DFT results

compound & system & method & shortest C–W distance between the molecule and the surface (C in the molecule, W in the surface) [angstrom] & precursor Hf height above the top non-hydrogen atom of the undisturbed layer [angstrom] & total Bader charge of the adsorbed molecule [e] \\
\hline
bare W(110) slab & (cyclopentadienyl)tris(dimethylamido)hafnium adsorbed on a full inhibitor layer of benzenethiol (bound by PhSH → C6H5* + S* + ½ H2; 2.0 per nm²), less one molecule per cell,, 1.48 nm² surface unit cell & r²SCAN+rVV10 & 2.11 & 1.9 & -1.11 \\